First-principles data

Compound  Space group  Functional  Formation energy from the elements [eV atom⁻¹]
Cs2GeBr4  I4/mmm  r²SCAN  -1.56
BaAgBiTe3  P21/m  r²SCAN  -0.85